| Formula | Case | Method | r(Hf–O_leaving) [Å] |
|---|---|---|---|
| intermediate in the aqueous cleavage of the Hf-O bond of Hf(OH)3-OHf(OH)3 (a cluster model of HfO2) by NH2OH (by its O) | 3 further explicit waters, etchant at 1 mol/L, a path on which the metal first binds the new group; at this point: with the bond whole and a new group other than water on the metal | B3LYP-D4/C-PCM | 2.170 |